Calculated properties

Task: estimate the ωB97M-V/SMD//B3LYP-D4 with no outer waters result for [Sn(C₆H₄O₂)₂]2− in water (distorted seesaw, singlet, ligand bound by 4 phenolic O; ligand, in any protonation state: catecholate).
Answer: intrinsic atomic orbital partial charge on tin 0.95 e and mean intrinsic atomic orbital charge per catecholate ligand -1.48 e

Q: What does ωB97M-V/SMD//B3LYP-D4 with no outer waters give for [Sn(H₂PO₄)₂(H₂O)] in water (distorted trigonal pyramidal, singlet, ligand bound by 2 phosphoryl O, protonated at phosphoryl O ×4; ligand, in any protonation state: phosphate)?
A: The intrinsic atomic orbital partial charge on tin is 1.24 e, the mean intrinsic atomic orbital (IAO) charge per H₂PO₄ ligand is -0.68 e, the IAO fragment charge of coordinated H2O is 0.11 e and the IAO partial charge of the most positively charged hydrogen atom is 0.444 e.